Calculated properties

W on Ga's site with added H near the interface of amorphous Al2O3 on β-Ga2O3(-201), 7.0 Å into the β-Ga2O3 from interface 1
functional: HISS
remark: one site in one model; the passivant doesn't stay bonded at the defect; its depth differs with its charge; not checked against measurements
(+4/+3) charge transition level above the VBM of β-Ga2O3: 2.07 eV
(+3/+2) charge transition level above the VBM of β-Ga2O3: 2.91 eV
(+2/+1) charge transition level above the VBM of β-Ga2O3: 4.11 eV
(+1/0) charge transition level above the VBM of β-Ga2O3: 5.20 eV